Simulation summary

[Fe(C3H2O4)(H2O)4] dissolved in water, octahedral, quintet, ligand bound by 2 carboxyl O; ligand, in any protonation state: malonate by B3LYP-D4/C-PCM with 12 explicit outer waters -> average Fe–O(carboxyl) bond length 2.106 angstrom, mean Fe–O(H2O) bond length 2.186 angstrom, number of solute–outer water hydrogen bonds with the solute as donor 8, no. of H-bonds accepted from outer H₂O 5
aqueous [Fe(C4H5NO4)(H2O)3]⁺, octahedral, sextet, ligand bound by 1 amine N and 2 carboxyl O; ligand, in any protonation state: L-aspartate by B3LYP-D4/C-PCM with 12 explicit outer waters -> average Fe–O(carboxyl) bond length 1.992 angstrom, average Fe–N(amine) bond length 2.142 angstrom, mean Fe–O(H2O) bond length 2.055 angstrom, number of solute–outer water hydrogen bonds with the solute as donor 8, no. of H-bonds accepted from outer H₂O 3
[Fe(C2O4)(H2O)4] dissolved in water, octahedral, quintet, ligand bound by 2 carboxyl O; ligand, in any protonation state: oxalate by B3LYP-D4/C-PCM with 12 explicit outer waters -> average Fe–O(carboxyl) bond length 2.137 angstrom, mean Fe–O(H2O) bond length 2.173 angstrom, number of solute–outer water hydrogen bonds with the solute as donor 8, no. of H-bonds accepted from outer H₂O 6
Fe(C2H3O2)2(H2O)4⁺ (aq), octahedral, sextet, ligand bound by 2 carboxyl O; ligand, in any protonation state: acetate by B3LYP-D4/C-PCM with 12 explicit outer waters -> average Fe–O(carboxyl) bond length 1.990 angstrom, mean Fe–O(H2O) bond length 2.072 angstrom, number of solute–outer water hydrogen bonds with the solute as donor 6, no. of H-bonds accepted from outer H₂O 5
Fe(C2H4NO2)2(H2O)2⁺ (aq), octahedral, sextet, ligand bound by 2 amine N and 2 carboxyl O; ligand, in any protonation state: glycinate by B3LYP-D4/C-PCM with 12 explicit outer waters -> average Fe–O(carboxyl) bond length 1.994 angstrom, average Fe–N(amine) bond length 2.152 angstrom, mean Fe–O(H2O) bond length 2.062 angstrom, number of solute–outer water hydrogen bonds with the solute as donor 8, no. of H-bonds accepted from outer H₂O 3
[Fe(C6H5O7)(H2O)3]⁻ anion in water, octahedral, quintet, ligand bound by 1 alcohol OH and 2 carboxyl O, protonated at coordinated alcohol O; ligand, in any protonation state: citrate by B3LYP-D4/C-PCM with 12 explicit outer waters -> average Fe–O(carboxyl) bond length 2.119 angstrom, mean bond length from Fe to the ligand's alcohol OH 2.224 Å, mean Fe–O(H2O) bond length 2.141 angstrom, number of solute–outer water hydrogen bonds with the solute as donor 6, no. of H-bonds accepted from outer H₂O 9
[Fe(C2O4)3]³⁻(aq), octahedral, sextet, ligand bound by 6 carboxyl O; ligand, in any protonation state: oxalate by B3LYP-D4/C-PCM with 12 explicit outer waters -> average Fe–O(carboxyl) bond length 2.032 angstrom, number of solute–outer water hydrogen bonds with the solute as donor 0.00, no. of H-bonds accepted from outer H₂O 11